First-principles data

Formula & System & Method & Remark & Result \\
\hline
low quartz (silicon dioxide) & Cu incorporated on the Si sublattice (CuSi), charge -2, spin 1/2, about C2 symmetry, nucleus: Cu with 4 O at 1.87 to 1.93 Å, part of the defect and with the most spin & PBEsol on HSE06 geometries & transition-metal guests' couplings missed their lab check; the orbital term is left out, and may be large & anisotropic part (A∥ − A_iso)/2 of the ⁶³Cu hyperfine interaction -228 MHz \\
amorphous oxide of In and Zn in the atomic ratio 5:1 & O atom (bonded to 4 In at 2.09 to 2.39 Å), non-defective cell, melt-quench realization 2 & r²SCAN & such values missed their lab check; a learned potential made the glass & nuclear quadrupole coupling constant C_Q of ¹⁷O -1.05 MHz; asymmetry η_Q of the quadrupole coupling tensor 0.31 \\
Si-doped InP (F-43m, 3.1×10²⁰ cm⁻³, 1.56% of P sites substituted) & without spin-orbit coupling, r2SCAN+rVV10 cell size and shape kept as before doping, periodically spaced neutral dopants & r²SCAN & not checked against measurements & free-hole count per dopant 1 \\
gaseous MoCl2(NH2)⁻ & quintet, anion of: amidodichloromolybdenum & ωB97X-D3(BJ) & - & molybdenum–chlorine distance (centre to ligand) 2.426 Å; Mo–N distance 2.015 Å; Cl–Mo–Cl angle 159 deg; smallest Cl–Mo–N bond angle 100 deg; widest Cl–Mo–N angle 101 deg \\
fcc Cu(111) / bcc Mo(110) junction & most stable of 3 small samples, stacked bottom to top, 10:8 surface unit cells, max. strain 0.9%, 6° twist between close-packed directions, the two interfacial planes randomly intermixed (~50% of atoms exchanged) & r²SCAN & the mixing is imposed, and needn't be stable & closest Cu–Mo contact between the copper below and the molybdenum above 2.47 Å \\
WF6(ads) on freestanding ML-WS2 & molecular adsorption, coverage 0.72 nm⁻² & r2SCAN+rVV10 & - & closest-contact distance between adsorbate W and surface S atoms not bonded to each other 4.30 Å; largest change in W–F bond distance upon adsorption 0.002 Å \\
layered hexagonal (held flat) GaN with Y on 50% of the cation sites & stress-free, one quasi-random Ga24Y24N48 cell & HSE06 on r2SCAN+rVV10 geometries & not checked against measurements & valence-band-edge shift from the wurtzite phase, referenced to the anions 0.57 eV; conduction band minimum relative to that of the wurtzite phase, anion-aligned -0.16 eV \\
SiH4* → SiH3* + H* on Si-precovered Ni/Si-terminated NiSi(111) (2.6 Si/nm²) & surface cell area 1.16 nm² & rev-vdW-DF2 & not checked against measurements & reaction energy with each species adsorbed separately -0.74 eV \\
CH2NH/Ru(10-11) adsorption system & - & detailed balance with unit sticking on rev-vdW-DF2 & this method missed its lab check on binding energies & log10 k_des(200 °C) in s⁻¹ -7.9; log10 k_des(300 °C) in s⁻¹ -3.4; log10 k_des(400 °C) in s⁻¹ -0.3 \\
Ge-doped 4H-SiC (P6₃mc, 3.0×10²¹ cm⁻³, 6.25% of C sites substituted) & neutral dopant in a periodic supercell, hexagonal site with 4 Si neighbors, undoped r2SCAN lattice parameters, 3m site symmetry, without SOC & TASK on r2SCAN geometries & not checked against measurements; another form is close in energy, and other methods may prefer it; the valence band edge is ill-defined & calculated mean energy of the lowest impurity band in the gap (above the valence band edge) 0.21 eV; calculated bottom of the lowest impurity band in the gap (above the valence band edge) -0.22 eV; calculated top of the lowest impurity band in the gap (above the valence band edge) 1.60 eV; filling of the lowest impurity band in the gap 100 %; share on Ge of the lowest impurity band in the gap 30 %; share on Ge's neighbors of the lowest impurity band in the gap 21 % \\
amorphous Al2O3 with 7.2 OH per nm² & reaction O-H* + Mo(PhEt)2 → O-Mo(PhEt)(PhEt·H)* (Mo(PhEt)2 = bis(ethylbenzene)molybdenum) at a full inhibitor layer of acetic acid (bound by AcOH + OH* → C2H3O2* + H2O; 5.4 per nm²), less one molecule per cell,, 1.11 nm² cell & optB88-vdW//r2SCAN+rVV10 & not checked against measurements; a surface atom is drawn up, over an unknown barrier; an unconfirmed saddle; one patch of a glass that a learned potential made; the reference layer relaxed to a lower form; the slab has a lower form & apparent activation energy relative to the separated reactants 1.63 eV; E_a from the adsorbed state 2.58 eV; transition-state energy difference between the inhibited and uninhibited surfaces (inhibited − uninhibited, each at its best site) 1.60 eV \\
a free-standing (101) film of 8 cation layers cut from polar orthorhombic (Pca21) HfO2 & polar axis c, with 1 HF taken up on each face per 36 Å² cell & r2SCAN+rVV10 & not checked against measurements & cation-plane spacing d(1–2), numbered inwards from the face at the positive end of the polarisation 1.506 Å; cation-plane spacing d(2–3), numbered inwards from the face at the positive end of the polarisation 1.930 Å; cation-plane spacing d(3–4), numbered inwards from the face at the positive end of the polarisation 1.801 Å; cation-plane spacing d(4–5), numbered inwards from the face at the positive end of the polarisation 1.859 Å; cation-plane spacing d(5–6), numbered inwards from the face at the positive end of the polarisation 1.841 Å; cation-plane spacing d(6–7), numbered inwards from the face at the positive end of the polarisation 1.908 Å \\